Calculations on a (010)-oriented surface of ordered Ga0.75Al0.25N (space group Cm) (6.4 Å thick) with WC (remark: doubtful: it includes the strain energy of another functional's geometry) yield a γ_surf of 2.02 J m-2. With PET-OMat-S (machine-learned potential), we obtain for a (10-10)-oriented surface of Ni2Ge (space group P6_3/mmc) (3.4 Å thick) a γ_surf of 1.52 J m-2. Calculations on a (11-20)-oriented surface of GeSiCSn (space group R3m) (3.8 Å thick) with GGA-PBE yield a γ_surf of 0.78 J m-2. Calculations on the (110) surface of FeCoNi2B2 (space group Fmm2) (5.4 Å film) with SevenNet-0 (machine-learned potential) yield a γ_surf of 2.32 J m-2. With GGA-PBE, we obtain for a (11-20)-oriented surface of Ge4SiC3 (space group P3m1) (6.7 Å thick) a γ_surf of 0.74 J m-2. With GGA-PBE, we obtain for a (11-20)-oriented surface of InAlCO (space group P3m1) (6.8 Å thick) (remark: doubtful: it includes the strain energy of another functional's geometry) a γ_surf of 1.08 J m-2. With PET-OMat-S (machine-learned potential), we obtain for a (010)-oriented surface of orthorhombic CaCl2 (space group Pnnm) (9.7 Å thick) a γ_surf of 0.24 J m-2. With r²SCAN, we obtain for the (100) surface of Co2Al3 (space group C2/m) (11.1 Å film) (remark: doubtful: it includes the strain energy of another functional's geometry) a γ_surf of 1.41 J m-2.